Calculated properties

| Formula | Symmetry | Case | Functional | Result |
|---|---|---|---|---|
| NbSiCSn | #25 | - | GGA-PBE | DOS within ~0.2 eV of EF 0.626 states/eV per atom; mean magnitude of the group velocity on the Fermi surface 3.230 10⁵ m/s |
| ordered Hf₀.₅Zr₀.₂₅Ti₀.₂₅N | #65 | under an applied pressure of 2 GPa | GGA-PBE | DOS within ~0.2 eV of EF 0.349 states/eV per atom |
| TiFeH₂ | #51 | - | GGA-PBE | DOS within ~0.2 eV of EF 0.715 states/eV per atom; DOS spin polarization near EF -13.06 %; highest spin moment of any atom 1.005 Bohr magnetons; ΔE (vs. Cmmm phase) 29.82 meV/atom |
| NbMoS₃Se | #156 | under an applied pressure of 3 GPa | PBE+D3(BJ) | DOS within ~0.2 eV of EF 0.437 states/eV per atom |